{"compound": "ordered Hf0.25Zr0.75O2", "space_group": "P-4m2", "system": "uniaxial strain ∥ [110]: +1%", "method": "PET-MAD-S 1.6+D3(BJ) (machine-learned potential)", "strain energy [meV per atom]": 1.513, "longitudinal stress in uniaxial tension (+) or compression (−) [GPa]": 4.326}
{"compound": "Cd2Pb8S5Te5", "space_group": "Cm", "system": "ε = +2% along [100], all other strain components zero", "method": "DFT-PBE", "strain energy [meV per atom]": 1.908, "longitudinal stress in uniaxial tension (+) or compression (−) [GPa]": 0.993}
{"compound": "ZrHfO4", "space_group": "P21/c", "system": "-0.75% uniaxial strain along [001]", "method": "DFT-PBEsol", "strain energy [meV per atom]": 0.416, "longitudinal stress in uniaxial tension (+) or compression (−) [GPa]": -1.247}
{"compound": "MoTe2", "system": "two-dimensional structure, +6% uniaxial strain along the shortest lattice vector, other dimensions fixed", "method": "DFT-PBE", "strain energy [meV per atom]": 28.39, "in-plane uniaxial stress (+ tensile, − compressive) [N/m]": 3.902}
{"compound": "GeHfRh", "space_group": "P-62m", "system": "ε = +2% along [0001], all other strain components zero", "method": "MACE-MPA-0 (machine-learned potential)", "strain energy [meV per atom]": 4.747, "longitudinal stress in uniaxial tension (+) or compression (−) [GPa]": 4.475}
{"compound": "rock-salt NTi", "space_group": "Fm-3m", "system": "-2% isotropic strain within the (110) plane", "method": "MEAM (force field)", "strain energy [meV per atom]": 16.55, "average of the two in-plane principal stresses (tension taken as positive) [GPa]": -14.39}
{"compound": "Ge2Si8Ta2W3", "space_group": "Fmm2", "system": "+3% isotropic strain within the (001) plane", "method": "MACE-MPA-0 (machine-learned potential)", "strain energy [meV per atom]": 34.55, "average of the two in-plane principal stresses (tension taken as positive) [GPa]": 12.10}
{"compound": "Ti2NbN3", "space_group": "P-3m1", "system": "-1% biaxial strain in the (0001) plane", "method": "PET-OMat-S (machine-learned potential)", "strain energy [meV per atom]": 2.440, "average of the two in-plane principal stresses (tension taken as positive) [GPa]": -4.032}
{"compound": "ordered W0.5Mo0.5S2", "system": "two-dimensional structure, uniaxially strained in-plane by +6%, normal to a shortest lattice vector", "method": "Stillinger-Weber (force field)", "strain energy [meV per atom]": 31.99, "in-plane uniaxial stress (+ tensile, − compressive) [N/m]": 5.846}
{"compound": "CSnTi2 MAX phase", "system": "-0.8% isotropic strain within the (0001) plane", "method": "PET-MAD-S 1.6 (machine-learned potential)", "strain energy [meV per atom]": 1.593, "average of the two in-plane principal stresses (tension taken as positive) [GPa]": -2.161}
{"compound": "SnSi7", "space_group": "P-43m", "system": "+0.5% biaxial strain in the (001) plane", "method": "DFT (LDA)", "strain energy [meV per atom]": 0.507, "average of the two in-plane principal stresses (tension taken as positive) [GPa]": 0.743}
{"compound": "HfO8TiZr2", "space_group": "P-1", "system": "-3% isotropic strain within the (001) plane", "method": "DFT (r2SCAN)", "strain energy [meV per atom]": 26.59, "average of the two in-plane principal stresses (tension taken as positive) [GPa]": -11.80}
{"compound": "SnGe7Si4", "space_group": "Cm", "system": "-2.25% biaxial strain in the (010) plane", "method": "DFT-PBE", "strain energy [meV per atom]": 12.09, "average of the two in-plane principal stresses (tension taken as positive) [GPa]": -3.713}
{"compound": "ordered Cd0.25Zn0.75O", "space_group": "Cm", "system": "+0.75% isotropic strain within the (001) plane", "method": "SevenNet-l3i5 (machine-learned potential)", "strain energy [meV per atom]": 0.675, "average of the two in-plane principal stresses (tension taken as positive) [GPa]": 1.074}
{"compound": "h-BN", "space_group": "P6_3/mmc", "system": "uniaxial strain ∥ [1-100]: +3%", "method": "rev-vdW-DF2", "strain energy [meV per atom]": 19.97, "longitudinal stress in uniaxial tension (+) or compression (−) [GPa]": 23.81}
{"compound": "GeNi6Si5", "space_group": "Pmm2", "system": "-3.6% isotropic strain within the (001) plane", "method": "DFT-PBEsol", "remark": "doubtful", "strain energy [meV per atom]": 30.75}